monoclinic SnGaBr5 (Cc, no. 9)
functional: r2SCAN+rVV10
electrons per atom (filled shells, Br 4p): 5.3
band centre from the valence band top (filled shells, Br 4p): -1.87 eV

orthorhombic Al4GeS7 (Pmn21, no. 31)
functional: r2SCAN
electrons per atom (filled shells, Al 3p): 1.6
electrons per atom (filled shells, Ge 4s): 1.8
band centre from the valence band top (filled shells, Ge 4s): -6.05 eV
electrons per atom (filled shells, Ge 4p): 1.7
electrons per atom (filled shells, S 3p): 4.7
band centre from the valence band top (filled shells, S 3p): -2.34 eV